First-principles data

With PET-OMAD-S (machine-learned potential), we obtain for NaGaGeSeS₃ (space group P1) an E_form of -0.67 eV per atom. Calculations on Si₃C (space group P4̄m2) (+1.6% biaxial strain in the (001) plane, other dimensions held) with M06-SX yield a DOS within ~0.2 eV of E_F of 0.032 states/eV per atom. Calculations on Ga₃NP₂ (space group I4̄m2) (-1% uniaxial strain along [001]) with PBEsol yield a strain energy E_s of 0.616 meV per atom and a stress along the uniaxial loading direction (positive for tension) of -0.994 GPa. Calculations on BaAu₂SnTe₂Se₂ (space group C2) with optB88-vdW yield a directionally averaged hole effective mass (harmonic mean) of 0.666 m₀. With LDA, we obtain for WMoPt2 (space group Pmm2) (remark: doubtful: it includes the strain energy of another functional's geometry) an E_form of -0.31 eV per atom. With PBEsol+DMFT, we obtain for W₂MoSi₆ (space group C222) a max. long-lived d moment (PM state) of 0.054 μB and a maximum short-time (τ = 0) d-shell moment of 1.671 μB. Calculations on YCuSe2 (space group P2/m) with r²SCAN+D3(BJ) yield a directionally averaged hole effective mass (harmonic mean) of 0.372 m₀. With PET-OMAD-S (machine-learned potential), we obtain for ordered CdS₀.₂Te₀.₈ (space group Imm2) an orientation-averaged phonon thermal conductivity at 300 K of 3.215 W m⁻¹ K⁻¹ and a directionally averaged lattice thermal conductivity at 300 K without isotope scattering of 3.249 W m⁻¹ K⁻¹. Calculations on InBNP (space group R3m) (at 5 GPa) with r²SCAN yield a min. optical phonon freq. at Γ (imag. as negative) of 145.2 cm⁻¹. With PBEsol, we obtain for CsYS₂ (space group P6₃/mmc) a min. optical phonon freq. at Γ (imag. as negative) of 45.80 cm⁻¹. With HSE06, we obtain for LaYNi₈Ge₂ (space group Immm) a volume per atom of 14.1 Å³ per atom. With LDA, we obtain for Nb₅Ru (space group P4/mmm) (+1.6% uniaxial strain along [100], other dimensions held) a DOS within ~0.2 eV of E_F of 0.813 states/eV per atom.